Relaxed structures from a DFT study of these cases, among others:
- the reaction HF(g) → HF(surface, split or whole) on fluorinated α-Al2O3(0001), with 15.3 bridging F per nm², after adsorbing 0.7 HF per nm²
- the removal of one surface atom as AlF3(g) on fluorinated α-Al2O3(0001), with 15.3 bridging F per nm², after adsorbing 0.7 HF per nm²
- the reaction HF(g) → HF(surface, split or whole) on fluorinated α-Al2O3(0001), with 15.3 bridging F per nm², after adsorbing 1.5 HF per nm²
- the removal of one surface atom as AlF3(g) on fluorinated α-Al2O3(0001), with 15.3 bridging F per nm², after adsorbing 1.5 HF per nm²
- the removal of one surface atom as H2O(g) on fluorinated α-Al2O3(0001), with 15.3 bridging F per nm², after adsorbing 1.5 HF per nm²
- the reaction HF(g) → HF(surface, split or whole) on fluorinated α-Al2O3(0001), with 15.3 bridging F per nm², after adsorbing 2.9 HF per nm²
- the removal of one surface atom as AlF3(g) on fluorinated α-Al2O3(0001), with 15.3 bridging F per nm², after adsorbing 2.9 HF per nm²
- the removal of one surface atom as H2O(g) on fluorinated α-Al2O3(0001), with 15.3 bridging F per nm², after adsorbing 2.9 HF per nm²

They can include metastable forms and reference structures, such as a clean host or a free molecule. Learned potentials proposed many of the starting structures, and made any amorphous part.

The starting surface (Al42F42O42), relaxed in r2SCAN+rVV10 with the first 28 atoms held:
126
Lattice="12.5758 0 0 -6.2879 10.891 0 0 0 26" pbc="T T F"
F 10.91 0.639 2
F 1.387 1.123 2.001
F 3.873 1.349 2.001
F 6.419 2.195 2.001
F 9.472 2.679 2
F -0.618 2.905 2
F 1.928 3.751 2
F 4.981 4.235 2
F 7.466 4.461 2
F -2.563 5.307 2
F 0.489 5.791 2
F 2.975 6.017 2
F 5.521 6.863 2
F -4.002 7.347 2
F -1.516 7.573 2
F 1.03 8.419 2.001
F 4.082 8.903 2
F 6.568 9.129 2
F -3.462 9.975 2
F -0.409 10.459 2
F 2.077 10.684 2
Al 5.391 1.038 2.824
Al 0.899 2.593 2.824
Al 8.984 4.149 2.824
Al 4.492 5.705 2.824
Al 0.001 7.261 2.824
Al -4.491 8.817 2.824
Al 3.594 10.373 2.824
Al 2.696 0.519 3.153
Al 10.78 2.075 3.152
Al 6.289 3.631 3.153
Al 1.797 5.186 3.153
Al -2.694 6.742 3.153
Al 5.39 8.298 3.153
Al 0.899 9.854 3.153
O 4.28 0.076 4.066
O 6.778 0.556 4.066
O 9.605 0.924 4.066
O -0.212 1.632 4.066
O 2.287 2.112 4.066
O 5.113 2.48 4.066
O 7.873 3.188 4.066
O 10.371 3.668 4.066
O 0.622 4.036 4.066
O 3.381 4.744 4.066
O 5.88 5.224 4.066
O 8.706 5.591 4.066
O -1.11 6.3 4.066
O 1.388 6.78 4.066
O 4.215 7.147 4.066
O 6.975 7.856 4.066
O -3.103 8.336 4.066
O -0.277 8.703 4.066
O 2.483 9.412 4.066
O 4.981 9.892 4.066
O -4.768 10.259 4.066
Al 0.001 0 4.881
Al 8.086 1.556 4.881
Al 3.594 3.112 4.881
Al -0.898 4.668 4.881
Al 7.187 6.224 4.881
Al 2.696 7.779 4.881
Al -1.796 9.335 4.881
Al 5.391 1.037 5.425
Al 0.899 2.594 5.425
Al 8.983 4.149 5.425
Al 4.492 5.705 5.426
Al 0.001 7.261 5.426
Al -4.491 8.817 5.426
Al 3.594 10.372 5.425
O 8.362 0.113 6.242
O 11.188 0.482 6.242
O 1.112 0.961 6.242
O 3.87 1.669 6.242
O 6.697 2.038 6.242
O 9.197 2.517 6.242
O -0.621 3.225 6.242
O 2.206 3.594 6.242
O 4.706 4.073 6.242
O 7.463 4.78 6.242
O -2.285 5.15 6.241
O 0.214 5.629 6.242
O 2.972 6.336 6.242
O 5.799 6.706 6.242
O 8.299 7.185 6.242
O -1.52 7.892 6.242
O 1.308 8.262 6.242
O 3.807 8.74 6.242
O 6.565 9.448 6.242
O -3.184 9.818 6.242
O -0.684 10.296 6.242
Al 2.696 0.519 7.163
Al 10.78 2.075 7.163
Al 6.289 3.631 7.163
Al 1.797 5.186 7.163
Al -2.694 6.742 7.163
Al 5.391 8.298 7.163
Al 0.899 9.854 7.163
Al 0.001 0 7.476
Al 8.085 1.556 7.476
Al 3.594 3.112 7.476
Al -0.897 4.668 7.476
Al 7.187 6.223 7.476
Al 2.696 7.78 7.476
Al -1.796 9.335 7.476
F 7.057 0.401 8.311
F 9.6 1.242 8.31
F -0.485 1.468 8.311
F 2.565 1.957 8.31
F 5.108 2.798 8.311
F 7.599 3.024 8.311
F -1.926 3.513 8.311
F 0.617 4.354 8.311
F 3.108 4.58 8.311
F 6.158 5.069 8.311
F 8.702 5.91 8.31
F -1.383 6.136 8.31
F 1.667 6.625 8.311
F 4.21 7.466 8.311
F 6.701 7.692 8.31
F -2.825 8.181 8.31
F -0.281 9.022 8.311
F 2.21 9.248 8.311
F 5.26 9.736 8.311
F -4.773 10.578 8.311
F -2.282 10.804 8.311

The surface at one coverage (Al42F43HO42), relaxed in r2SCAN+rVV10 with the first 28 atoms held:
128
Lattice="12.5758 0 0 -6.2879 10.891 0 0 0 26" pbc="T T F"
F 10.91 0.639 2
F 1.387 1.123 2.001
F 3.873 1.349 2.001
F 6.419 2.195 2.001
F 9.472 2.679 2
F -0.618 2.905 2
F 1.928 3.751 2
F 4.981 4.235 2
F 7.466 4.461 2
F -2.563 5.307 2
F 0.489 5.791 2
F 2.975 6.017 2
F 5.521 6.863 2
F -4.002 7.347 2
F -1.516 7.573 2
F 1.03 8.419 2.001
F 4.082 8.903 2
F 6.568 9.129 2
F -3.462 9.975 2
F -0.409 10.459 2
F 2.077 10.684 2
Al 5.391 1.038 2.824
Al 0.899 2.593 2.824
Al 8.984 4.149 2.824
Al 4.492 5.705 2.824
Al 0.001 7.261 2.824
Al -4.491 8.817 2.824
Al 3.594 10.373 2.824
Al 2.696 0.519 3.153
Al 10.78 2.074 3.152
Al 6.288 3.631 3.153
Al 1.798 5.186 3.153
Al -2.695 6.743 3.152
Al 5.391 8.298 3.153
Al 0.899 9.854 3.152
O 4.28 0.076 4.066
O 6.778 0.556 4.066
O 9.605 0.924 4.065
O -0.212 1.633 4.067
O 2.286 2.112 4.066
O 5.114 2.48 4.066
O 7.874 3.188 4.065
O 10.372 3.668 4.065
O 0.621 4.035 4.067
O 3.381 4.744 4.065
O 5.88 5.224 4.066
O 8.707 5.591 4.066
O -1.11 6.3 4.065
O 1.388 6.779 4.066
O 4.215 7.147 4.065
O 6.975 7.856 4.066
O -3.103 8.336 4.066
O -0.276 8.703 4.066
O 2.483 9.411 4.066
O 4.981 9.891 4.065
O -4.767 10.259 4.066
Al 0.002 -0.001 4.881
Al 8.085 1.556 4.88
Al 3.594 3.112 4.882
Al -0.899 4.67 4.877
Al 7.187 6.224 4.883
Al 2.696 7.778 4.882
Al -1.796 9.336 4.882
Al 5.39 1.037 5.425
Al 0.899 2.594 5.426
Al 8.983 4.15 5.423
Al 4.493 5.705 5.425
Al 0.002 7.263 5.424
Al -4.491 8.817 5.426
Al 3.593 10.37 5.423
O 8.363 0.113 6.242
O 11.188 0.481 6.239
O 1.111 0.962 6.242
O 3.87 1.668 6.24
O 6.699 2.038 6.24
O 9.199 2.518 6.241
O -0.625 3.225 6.247
O 2.206 3.594 6.241
O 4.706 4.072 6.24
O 7.464 4.78 6.24
O -2.283 5.149 6.24
O 0.216 5.629 6.239
O 2.973 6.336 6.24
O 5.8 6.706 6.241
O 8.299 7.184 6.241
O -1.519 7.892 6.24
O 1.309 8.262 6.24
O 3.808 8.74 6.24
O 6.565 9.449 6.241
O -3.184 9.818 6.241
O -0.684 10.296 6.241
Al 2.696 0.519 7.163
Al 10.779 2.068 7.15
Al 6.289 3.632 7.163
Al 1.802 5.186 7.163
Al -2.694 6.744 7.161
Al 5.392 8.298 7.163
Al 0.899 9.852 7.163
Al 0.001 0.001 7.478
Al 8.082 1.553 7.474
Al 3.596 3.111 7.478
Al -0.889 4.676 7.467
Al 7.187 6.223 7.48
Al 2.697 7.779 7.477
Al -1.796 9.335 7.478
F 7.055 0.4 8.308
F 9.6 1.255 8.311
F -0.491 1.474 8.305
F 2.566 1.957 8.309
F 5.113 2.796 8.306
F 7.609 3.028 8.303
F -1.935 3.526 8.321
F 0.616 4.354 8.308
F 3.11 4.58 8.309
F 6.158 5.067 8.308
F 8.707 5.902 8.303
F -1.383 6.134 8.309
F 1.667 6.624 8.307
F 4.212 7.466 8.308
F 6.703 7.693 8.308
F -2.826 8.179 8.307
F -0.281 9.02 8.308
F 2.211 9.248 8.308
F 5.259 9.738 8.308
F -4.773 10.58 8.31
F -2.282 10.804 8.309
H 9.526 3.893 9.863
F 9.132 4.081 10.678

The surface at one coverage (Al42F44H2O42), relaxed in r2SCAN+rVV10 with the first 28 atoms held:
130
Lattice="12.5758 0 0 -6.2879 10.891 0 0 0 26" pbc="T T F"
F 10.91 0.639 2
F 1.387 1.123 2.001
F 3.873 1.349 2.001
F 6.419 2.195 2.001
F 9.472 2.679 2
F -0.618 2.905 2
F 1.928 3.751 2
F 4.981 4.235 2
F 7.466 4.461 2
F -2.563 5.307 2
F 0.489 5.791 2
F 2.975 6.017 2
F 5.521 6.863 2
F -4.002 7.347 2
F -1.516 7.573 2
F 1.03 8.419 2.001
F 4.082 8.903 2
F 6.568 9.129 2
F -3.462 9.975 2
F -0.409 10.459 2
F 2.077 10.684 2
Al 5.391 1.038 2.824
Al 0.899 2.593 2.824
Al 8.984 4.149 2.824
Al 4.492 5.705 2.824
Al 0.001 7.261 2.824
Al -4.491 8.817 2.824
Al 3.594 10.373 2.824
Al 0.887 9.855 3.146
Al 2.69 0.522 3.152
Al 10.79 2.064 3.162
Al 6.286 3.631 3.153
Al 1.797 5.181 3.151
Al -2.696 6.743 3.152
Al 5.397 8.312 3.165
O 2.298 2.136 4.029
O 6.983 7.831 4.036
O -4.749 10.245 4.049
O 4.278 0.079 4.07
O 6.774 0.553 4.067
O 9.58 0.92 4.068
O -0.23 1.616 4.091
O 5.116 2.482 4.07
O 7.872 3.189 4.074
O 10.369 3.663 4.077
O 0.613 4.038 4.069
O 3.383 4.754 4.069
O 5.879 5.222 4.069
O 8.711 5.584 4.07
O -1.113 6.3 4.072
O 1.383 6.775 4.068
O 4.217 7.155 4.072
O -3.098 8.325 4.069
O -0.281 8.704 4.071
O 2.468 9.396 4.058
O 4.968 9.922 4.101
Al 8.064 1.561 4.881
Al 3.586 3.115 4.876
Al -0.901 4.669 4.884
Al 7.189 6.222 4.867
Al 2.688 7.758 4.88
Al -1.809 9.339 4.883
Al -6.187 10.866 5.007
Al 5.365 1.044 5.433
Al 0.897 2.593 5.419
Al 8.988 4.144 5.434
Al 4.503 5.71 5.431
Al -0.011 7.269 5.43
Al -4.502 8.804 5.418
Al 3.52 10.339 5.351
O 1.132 1 6.148
O 8.355 0.11 6.244
F 11.037 0.532 6.202
O 3.849 1.677 6.242
O 6.698 2.038 6.245
O 2.203 3.618 6.233
O 4.708 4.079 6.247
O 7.462 4.774 6.248
O 2.982 6.355 6.245
O 5.802 6.721 6.249
O 8.3 7.174 6.241
O 1.303 8.265 6.249
O 3.797 8.781 6.244
O 6.558 9.404 6.15
O -3.214 9.816 6.25
O 9.218 2.516 6.272
O -0.627 3.22 6.271
O -2.287 5.151 6.261
O 0.212 5.638 6.252
O -1.528 7.903 6.254
O -0.699 10.307 6.251
Al 2.55 0.525 7.129
Al 5.425 8.413 7.096
Al 10.814 2.102 7.236
Al 6.281 3.63 7.168
Al 1.808 5.194 7.163
Al -2.7 6.754 7.166
Al 0.878 9.854 7.17
Al 7.174 6.229 7.45
Al 8.093 1.558 7.473
Al 3.58 3.097 7.465
Al -0.89 4.687 7.484
Al 2.716 7.797 7.476
Al -1.835 9.375 7.477
F 7.068 0.408 8.32
F 9.619 1.228 8.319
F -0.473 1.406 8.283
F 2.512 1.978 8.302
F 5.098 2.8 8.315
F 7.597 3.019 8.321
F 0.622 4.377 8.325
F 3.115 4.577 8.31
F 6.162 5.082 8.322
F 8.678 5.935 8.326
F -1.395 6.148 8.326
F 1.7 6.635 8.322
F 4.252 7.531 8.294
F 6.716 7.726 8.318
F -2.844 8.195 8.323
F -0.318 9.053 8.325
F 2.194 9.248 8.325
F -2.362 10.829 8.301
F -1.893 3.523 8.365
F 5.193 9.806 8.351
F -4.817 10.63 8.431
Al 6.249 10.859 9.27
H 6.9 8.484 9.965
O 6.828 9.359 10.376
F 12.097 0.684 10.7
H 6.393 9.3 11.232

The surface at one coverage (Al42F46H4O42), relaxed in r2SCAN+rVV10 with the first 28 atoms held:
134
Lattice="12.5758 0 0 -6.2879 10.891 0 0 0 26" pbc="T T F"
F 10.91 0.639 2
F 1.387 1.123 2.001
F 3.873 1.349 2.001
F 6.419 2.195 2.001
F 9.472 2.679 2
F -0.618 2.905 2
F 1.928 3.751 2
F 4.981 4.235 2
F 7.466 4.461 2
F -2.563 5.307 2
F 0.489 5.791 2
F 2.975 6.017 2
F 5.521 6.863 2
F -4.002 7.347 2
F -1.516 7.573 2
F 1.03 8.419 2.001
F 4.082 8.903 2
F 6.568 9.129 2
F -3.462 9.975 2
F -0.409 10.459 2
F 2.077 10.684 2
Al 5.391 1.038 2.824
Al 0.899 2.593 2.824
Al 8.984 4.149 2.824
Al 4.492 5.705 2.824
Al 0.001 7.261 2.824
Al -4.491 8.817 2.824
Al 3.594 10.373 2.824
Al 10.77 2.076 3.148
Al 6.282 3.632 3.15
Al 2.703 0.533 3.166
Al 1.806 5.176 3.163
Al -2.696 6.743 3.154
Al 5.39 8.296 3.151
Al 0.896 9.853 3.151
O 4.291 0.046 4.031
O 5.135 2.468 4.045
O 5.892 5.249 4.029
O 6.784 0.544 4.065
O 9.602 0.925 4.071
O -0.226 1.618 4.06
O 2.272 2.144 4.098
O 7.87 3.192 4.073
O 10.365 3.665 4.068
O 0.598 4.032 4.069
O 3.363 4.73 4.089
O 8.705 5.592 4.074
O -1.112 6.3 4.073
O 1.386 6.774 4.076
O 4.207 7.151 4.072
O 6.974 7.868 4.07
O -3.105 8.332 4.071
O -0.271 8.694 4.07
O 2.482 9.412 4.072
O 4.978 9.888 4.07
O -4.765 10.267 4.074
Al 8.073 1.556 4.88
Al -0.918 4.672 4.883
Al 7.176 6.231 4.868
Al 2.689 7.781 4.884
Al -1.793 9.331 4.873
Al 6.284 10.873 4.886
Al 3.693 3.084 5.003
Al 5.377 1.012 5.407
Al 0.828 2.56 5.355
Al 8.954 4.155 5.438
Al 4.484 5.71 5.415
Al 0.005 7.255 5.434
Al -4.474 8.831 5.435
Al 3.587 10.381 5.432
O 3.869 1.622 6.13
O 4.723 4.12 6.143
O 1.108 1.005 6.249
O 6.672 2.023 6.236
O -0.63 3.223 6.243
F 2.059 3.648 6.205
O -2.291 5.15 6.247
O 5.795 6.726 6.243
O 8.301 7.189 6.246
O -1.519 7.886 6.249
O -0.677 10.281 6.236
O 8.357 0.122 6.255
O 11.188 0.485 6.253
O 9.18 2.528 6.255
O 7.427 4.781 6.261
O 0.232 5.628 6.27
O 2.966 6.332 6.274
O 1.309 8.262 6.257
O 3.809 8.749 6.255
O 6.58 9.466 6.25
O -3.175 9.836 6.252
Al 2.75 0.66 7.125
Al 6.126 3.59 7.096
Al 10.764 2.073 7.175
Al 1.827 5.212 7.243
Al -2.695 6.745 7.17
Al 5.402 8.314 7.165
Al 0.893 9.862 7.164
Al 7.185 6.22 7.449
Al 0.037 0.024 7.486
Al 8.05 1.59 7.476
Al -0.892 4.669 7.475
Al 2.701 7.799 7.483
Al -1.811 9.349 7.458
F 7.035 0.416 8.321
F 9.562 1.276 8.329
F -0.5 1.473 8.327
F 2.565 2.034 8.335
F 7.491 3.044 8.297
F -1.92 3.521 8.319
F 0.631 4.343 8.313
F 3.119 4.549 8.306
F 8.685 5.911 8.317
F -1.388 6.13 8.323
F 4.216 7.485 8.33
F 6.704 7.678 8.318
F -2.822 8.192 8.32
F -0.3 9.041 8.321
F 2.201 9.261 8.324
F 5.302 9.747 8.324
F -4.719 10.65 8.3
F -2.242 10.846 8.319
F 5.026 2.827 8.356
F 6.104 5.102 8.354
F 1.693 6.643 8.364
Al 3.546 3.134 9.356
H 5.329 4.812 9.638
H 4.526 0.947 9.961
F 4.72 4.42 10.272
O 4.221 1.724 10.45
F 2.343 3.469 10.529
H 3.587 1.438 11.151
H 2.056 2.409 11.565
F 2.213 1.599 12.065

The surface at one coverage (Al42F46H4O42), relaxed in r2SCAN+rVV10 with the first 28 atoms held:
134
Lattice="12.5758 0 0 -6.2879 10.891 0 0 0 26" pbc="T T F"
F 10.91 0.639 2
F 1.387 1.123 2.001
F 3.873 1.349 2.001
F 6.419 2.195 2.001
F 9.472 2.679 2
F -0.618 2.905 2
F 1.928 3.751 2
F 4.981 4.235 2
F 7.466 4.461 2
F -2.563 5.307 2
F 0.489 5.791 2
F 2.975 6.017 2
F 5.521 6.863 2
F -4.002 7.347 2
F -1.516 7.573 2
F 1.03 8.419 2.001
F 4.082 8.903 2
F 6.568 9.129 2
F -3.462 9.975 2
F -0.409 10.459 2
F 2.077 10.684 2
Al 5.391 1.038 2.824
Al 0.899 2.593 2.824
Al 8.984 4.149 2.824
Al 4.492 5.705 2.824
Al 0.001 7.261 2.824
Al -4.491 8.817 2.824
Al 3.594 10.373 2.824
Al 2.696 0.511 3.146
Al -2.699 6.737 3.149
Al 5.389 8.294 3.148
Al 10.783 2.082 3.162
Al 6.29 3.636 3.159
Al 1.795 5.184 3.161
Al 0.902 9.848 3.153
O 8.698 5.575 4.049
O 1.405 6.796 4.033
O 6.962 7.864 4.038
O 4.272 0.084 4.069
O 6.772 0.548 4.075
O 9.606 0.922 4.076
O -0.196 1.61 4.072
O 2.307 2.106 4.064
O 5.12 2.477 4.074
O 7.878 3.171 4.075
O 10.4 3.659 4.088
O 0.611 4 4.091
O 3.376 4.737 4.071
O 5.883 5.219 4.077
O -1.114 6.317 4.055
O 4.215 7.144 4.066
O -3.095 8.339 4.064
O -0.273 8.707 4.065
O 2.485 9.412 4.071
O 4.975 9.888 4.072
O -4.76 10.258 4.072
Al 8.082 1.536 4.89
Al 3.616 3.119 4.895
Al 7.193 6.249 4.887
Al 2.705 7.773 4.886
Al -1.792 9.355 4.861
Al 6.289 10.862 4.882
Al -0.875 4.739 4.956
Al 5.387 1.028 5.444
Al 0.975 2.529 5.368
Al 8.962 4.12 5.407
Al 4.479 5.711 5.449
Al 0.051 7.231 5.395
Al -4.501 8.782 5.44
Al 3.586 10.36 5.435
O -2.277 5.06 6.137
O 0.241 5.629 6.132
F -0.587 3.037 6.22
O 2.945 6.327 6.248
H -2.267 7.239 6.183
O 8.231 7.176 6.174
O -1.524 7.883 6.208
O 1.298 8.259 6.233
O 6.548 9.443 6.245
O -0.713 10.261 6.243
O 8.347 0.103 6.253
O 11.172 0.48 6.271
O 1.118 0.939 6.253
O 3.868 1.662 6.259
O 6.687 2.036 6.262
O 9.205 2.501 6.278
O 2.165 3.563 6.257
O 4.687 4.073 6.258
O 7.492 4.754 6.272
O 5.781 6.691 6.26
O 3.801 8.73 6.252
O -3.199 9.774 6.285
H -2.094 5.223 7.065
Al 2.707 0.502 7.184
Al 10.734 2.04 7.231
Al 6.283 3.66 7.194
Al 1.628 5.158 7.161
Al 5.386 8.258 7.159
Al 0.877 9.825 7.163
Al 7.349 6.24 7.438
Al 8.046 1.535 7.489
Al 3.558 3.132 7.494
Al 2.677 7.735 7.479
Al -1.854 9.253 7.513
Al 6.283 10.869 7.474
F 7.023 0.366 8.315
F -0.496 1.457 8.324
F 2.57 1.934 8.33
F 5.081 2.856 8.34
F 7.58 2.997 8.345
F 0.5 4.313 8.347
F 3.002 4.577 8.311
F 6.243 5.117 8.312
F 1.599 6.612 8.307
F 4.201 7.452 8.326
F 6.745 7.675 8.34
F -0.303 8.958 8.284
F 2.189 9.214 8.311
F 5.277 9.704 8.33
F -4.785 10.564 8.333
F -2.284 10.762 8.329
F 9.56 1.224 8.358
F -1.913 3.484 8.355
F 8.724 5.937 8.532
F -2.785 8.179 8.557
F -1.253 6.077 8.658
Al -0.918 4.474 9.446
Al -2.666 6.736 9.706
H 7.549 7.575 10.156
F -2.392 5.064 10.366
F -0.194 3.765 10.737
O 8.32 7.262 10.653
F -1.744 7.551 10.841
H -4.035 7.905 11.338

The surface at one coverage (Al42F46H4O42), relaxed in r2SCAN+rVV10 with the first 28 atoms held:
134
Lattice="12.5758 0 0 -6.2879 10.891 0 0 0 26" pbc="T T F"
F 10.91 0.639 2
F 1.387 1.123 2.001
F 3.873 1.349 2.001
F 6.419 2.195 2.001
F 9.472 2.679 2
F -0.618 2.905 2
F 1.928 3.751 2
F 4.981 4.235 2
F 7.466 4.461 2
F -2.563 5.307 2
F 0.489 5.791 2
F 2.975 6.017 2
F 5.521 6.863 2
F -4.002 7.347 2
F -1.516 7.573 2
F 1.03 8.419 2.001
F 4.082 8.903 2
F 6.568 9.129 2
F -3.462 9.975 2
F -0.409 10.459 2
F 2.077 10.684 2
Al 5.391 1.038 2.824
Al 0.899 2.593 2.824
Al 8.984 4.149 2.824
Al 4.492 5.705 2.824
Al 0.001 7.261 2.824
Al -4.491 8.817 2.824
Al 3.594 10.373 2.824
Al 2.703 0.517 3.148
Al 6.281 3.63 3.146
Al 10.778 2.085 3.163
Al 1.793 5.189 3.154
Al -2.691 6.737 3.159
Al 5.387 8.291 3.154
Al 0.896 9.854 3.154
O 7.857 3.183 4.036
O 1.395 6.799 4.028
O 4.277 0.076 4.07
O 6.779 0.552 4.074
O 9.607 0.91 4.069
O -0.209 1.613 4.071
O 2.291 2.102 4.072
O 5.106 2.48 4.065
O 10.388 3.68 4.094
O 0.627 4.017 4.056
O 3.377 4.742 4.068
O 5.875 5.221 4.065
O 8.708 5.585 4.083
O -1.137 6.301 4.08
O 4.216 7.145 4.067
O 6.979 7.856 4.08
O -3.107 8.335 4.078
O -0.284 8.706 4.071
O 2.482 9.403 4.065
O 4.981 9.882 4.067
O -4.758 10.26 4.07
Al 8.079 1.562 4.905
Al 3.601 3.119 4.893
Al 7.179 6.21 4.882
Al 2.685 7.757 4.886
Al -1.797 9.339 4.888
Al -6.273 10.865 4.858
Al -0.838 4.705 4.968
Al 5.382 1.043 5.441
Al 0.942 2.575 5.382
Al 8.925 4.075 5.385
Al 4.468 5.711 5.439
Al 0.008 7.273 5.429
Al -4.487 8.803 5.445
Al 3.543 10.327 5.393
F -0.554 3.202 6.121
O 0.234 5.66 6.127
O 11.162 0.469 6.232
H 10.815 1.391 6.244
O 9.125 2.496 6.179
O 7.444 4.781 6.242
O 2.947 6.34 6.239
O 5.8 6.713 6.241
O 1.305 8.289 6.24
O 3.808 8.737 6.239
O 6.546 9.477 6.242
O 8.391 0.106 6.27
O 1.067 0.988 6.286
O 3.848 1.676 6.251
O 6.665 2.033 6.255
O 2.168 3.589 6.251
O 4.683 4.081 6.253
O -2.362 5.062 6.32
O 8.328 7.173 6.279
O -1.52 7.885 6.271
O -3.193 9.821 6.26
O -0.69 10.299 6.254
H -2.103 4.467 7.056
Al 2.687 0.529 7.181
Al 6.274 3.609 7.169
Al 1.625 5.18 7.153
Al -2.634 6.74 7.219
Al 5.375 8.302 7.162
Al 0.916 9.883 7.191
Al -0.028 0.049 7.502
Al 8.212 1.602 7.468
Al 3.55 3.151 7.49
Al 7.182 6.223 7.465
Al 2.672 7.754 7.476
Al -1.788 9.352 7.486
F 7.135 0.448 8.31
F 2.545 1.963 8.327
F 5.071 2.832 8.329
F 7.612 3.046 8.311
F 3.004 4.598 8.307
F 6.166 5.074 8.32
F 1.596 6.634 8.287
F 4.201 7.462 8.307
F 6.698 7.699 8.308
F -0.278 9.067 8.337
F 2.219 9.232 8.322
F 5.232 9.755 8.298
F -4.793 10.576 8.315
F -2.297 10.81 8.329
F 0.497 4.366 8.35
F 8.698 5.916 8.371
F -1.369 6.135 8.388
F -2.8 8.183 8.353
F 9.607 1.354 8.541
F -0.461 1.36 8.636
F -2.011 3.678 8.652
Al 10.855 2.163 9.585
Al -0.726 4.886 9.562
H -3.122 5.55 10.193
F -0.54 3.267 10.373
F 0.141 5.85 10.602
O -2.34 5.218 10.655
F 10.259 1.518 10.973
H -2.108 5.841 11.356

The surface at one coverage (Al42F48H6O42), relaxed in r2SCAN+rVV10 with the first 28 atoms held:
138
Lattice="12.5758 0 0 -6.2879 10.891 0 0 0 26" pbc="T T F"
F 10.91 0.639 2
F 1.387 1.123 2.001
F 3.873 1.349 2.001
F 6.419 2.195 2.001
F 9.472 2.679 2
F -0.618 2.905 2
F 1.928 3.751 2
F 4.981 4.235 2
F 7.466 4.461 2
F -2.563 5.307 2
F 0.489 5.791 2
F 2.975 6.017 2
F 5.521 6.863 2
F -4.002 7.347 2
F -1.516 7.573 2
F 1.03 8.419 2.001
F 4.082 8.903 2
F 6.568 9.129 2
F -3.462 9.975 2
F -0.409 10.459 2
F 2.077 10.684 2
Al 5.391 1.038 2.824
Al 0.899 2.593 2.824
Al 8.984 4.149 2.824
Al 4.492 5.705 2.824
Al 0.001 7.261 2.824
Al -4.491 8.817 2.824
Al 3.594 10.373 2.824
Al 2.69 0.522 3.149
Al 0.89 9.856 3.147
Al 10.788 2.065 3.161
Al 6.287 3.631 3.154
Al 1.797 5.182 3.15
Al -2.698 6.742 3.152
Al 5.399 8.311 3.165
O 2.298 2.138 4.027
O 6.987 7.828 4.031
O -4.742 10.248 4.046
O 4.279 0.078 4.071
O 6.773 0.551 4.069
O 9.58 0.918 4.069
O -0.233 1.619 4.083
O 5.113 2.48 4.071
O 7.871 3.188 4.074
O 10.368 3.663 4.076
O 0.61 4.039 4.071
O 3.381 4.755 4.069
O 5.878 5.221 4.07
O 8.711 5.584 4.071
O -1.112 6.301 4.072
O 1.383 6.775 4.069
O 4.217 7.155 4.071
O -3.096 8.328 4.072
O -0.278 8.705 4.071
O 2.471 9.395 4.062
O 4.966 9.921 4.099
Al 8.067 1.56 4.884
Al 3.583 3.115 4.871
Al -0.908 4.669 4.886
Al 7.188 6.222 4.874
Al 2.691 7.756 4.877
Al -1.802 9.339 4.878
Al -6.19 10.866 4.994
Al 5.362 1.044 5.435
Al 0.886 2.603 5.412
Al 8.986 4.141 5.438
Al 4.507 5.712 5.433
Al -0.009 7.265 5.43
Al -4.494 8.802 5.415
Al 3.525 10.335 5.359
O 1.11 1.012 6.131
O 6.571 9.409 6.123
O 8.353 0.107 6.244
F 11.039 0.529 6.207
O 3.84 1.662 6.248
O 6.694 2.037 6.247
O 2.201 3.613 6.236
O 4.705 4.073 6.246
O 2.983 6.353 6.248
O 5.8 6.723 6.247
O 8.303 7.175 6.241
O 1.304 8.265 6.249
O 9.217 2.513 6.272
O -0.63 3.218 6.276
O 7.46 4.776 6.251
O -2.286 5.149 6.259
O 0.213 5.636 6.253
O -1.527 7.9 6.251
O 3.808 8.776 6.261
O -3.209 9.823 6.269
O -0.702 10.307 6.261
Al 2.49 0.512 7.112
Al 5.464 8.444 7.111
Al 6.282 3.633 7.168
Al 1.806 5.192 7.164
Al -2.705 6.745 7.171
Al 0.884 9.856 7.174
Al 10.825 2.086 7.261
Al 8.093 1.562 7.473
Al 3.58 3.091 7.455
Al -0.893 4.681 7.486
Al 7.169 6.24 7.462
Al 2.713 7.799 7.467
Al -1.826 9.35 7.467
F 7.063 0.409 8.319
F 9.608 1.227 8.315
F -0.468 1.414 8.32
F 2.534 1.955 8.306
F 5.093 2.791 8.316
F 7.59 3.021 8.322
F 0.623 4.377 8.326
F 3.114 4.566 8.312
F 6.15 5.081 8.321
F 8.679 5.925 8.321
F -1.392 6.145 8.324
F 1.703 6.634 8.322
F 4.232 7.505 8.331
F 6.694 7.716 8.313
F -2.832 8.189 8.325
F -0.312 9.047 8.326
F 2.197 9.246 8.327
F 5.251 9.786 8.336
F -1.896 3.523 8.37
F -4.836 10.618 8.388
F -2.334 10.802 8.37
Al 6.234 10.886 9.403
H 3.628 0.292 9.842
H 4.864 7.495 10.015
F 11.157 0.365 10.423
F 6.777 9.554 10.43
F 0.995 1.184 10.455
H 1.947 0.945 10.568
F 3.296 0.559 10.698
H 5.935 8.542 10.681
O 5.134 7.87 10.876
H 4.009 10.384 11.016
H 4.376 8.492 11.168
F 3.488 9.633 11.421
